First-principles data

TaHfC2 [#123], on the lattice of TaNbC2 | GGA-PBEsol | lowest q = 0 optical phonon frequency ν_opt (minus sign if imaginary) 172.8 cm-1
W4TaN5 [#87], at 3 GPa | GGA-PBEsol | DOS within ~0.2 eV of E_F 0.407 states/eV per atom